Calculated properties

HSE06 predicts that interstitial Ti in InAl7N8 (space group Cm) (an ordered alloy) has a distance from the Ti atom to its nearest neighbour, N (charge +4) of 1.83 Å, a distance from the Ti atom to its nearest neighbour, N (charge +3) of 1.87 Å, a distance from the Ti atom to its nearest neighbour, N (charge +2) of 2.05 Å and a distance from the Ti atom to its nearest neighbour, N (charge +1) of 2.19 Å.